When La-doped tetragonal (P42/nmc) ZrO2 with La on 6.25% of cation sites and compensating vacancies on 1.56% of O sites (clamped to the polar phase's (111) plane at -2% biaxial strain, in its own lowest orientation, one quasi-random Zr30La2O63 cell) is calculated with r2SCAN+rVV10, the average Z*_Born(La) is 4.29 e, the average Z*_Born(Zr) is 5.41 e and the average Z*_Born(O) is -2.71 e.
When La-doped tetragonal (P42/nmc) Hf0.5Zr0.5O2 with La on 6.25% of cation sites and compensating vacancies on 1.56% of O sites (clamped to the polar phase's (001) plane at -3% biaxial strain, in its own lowest orientation, one quasi-random Hf15Zr15La2O63 cell) is calculated with r2SCAN+rVV10 (remark: the tetragonal cell is distorted, and is tetragonal only on average), the average Z*_Born(La) is 4.28 e, the average Z*_Born(Hf) is 5.26 e, the average Z*_Born(Zr) is 5.36 e and the average Z*_Born(O) is -2.66 e.
We ran r2SCAN+rVV10 on La-doped m-HfO2 (P21/c), 6.25 cat% La, with 1.56% compensating O vacancies (clamped to the polar phase's (111) plane at -3% biaxial strain, in its own lowest orientation, one quasi-random Hf30La2O63 cell) and found that its average Z*_Born(La) is 4.32 e, its average Z*_Born(Hf) is 5.14 e and its average Z*_Born(O) is -2.58 e.